Formula	Symmetry	Functional	Average nearest-neighbor distance at the 15-coordinate Nb site [Å]
Nb₂V₆SiGe₃	#5	PBEsol	2.914